Simulation summary

RbLuPtTeO7 [Ima2]
functional: DFT (PBEsol)
magnetic moment: 0.0 Bohr magnetons per atom

Cs4AgCu(HF2)F7 [Pmmm]
functional: r2SCAN+U+rVV10
shear elastic modulus: 9 GPa
elastic modulus (E): 24 GPa

Ag4 As3 Zr1 [R-3m]
functional: r2SCAN+rVV10
volume: 20 Å^3/atom

Ni2 Pd4 Sc1 [Pmma]
functional: DFT (r2SCAN)
remark: the magnetic order is undecided
magnetic moment: 0.2 Bohr magnetons per atom

α-MnAs [P63/mmc]
functional: DFT (r2SCAN)
shear elastic modulus: 44 GPa
elastic modulus (E): 110 GPa

Mo1 V1(114) slab [Imma]
functional: DFT (r2SCAN)
specific surface energy: 3.2 J m⁻²

Al1 O6 Sn1 Ta1 [P21]
functional: r2SCAN+rVV10
volume: 11 Å^3/atom

MgBe6C2N2 [P-4m2]
functional: DFT (r2SCAN)
bulk elastic modulus: 184 GPa